Calculated properties

Crystal & System & Theory & Length of the new Si-C bond in the product (shorter of two) [Å] & Length of the new Si-C bond in the product (longer of two) [Å] \\
\hline
otherwise H-covered 4H-SiC(000-1) & reaction SiH2(g) → SiH2* (addition to dangling bonds; the Si atom bridges the two sites) at two neighbouring top atoms (bare C and bare C), 0.98 nm² cell & r2SCAN+rVV10 & 1.94 & 1.94 \\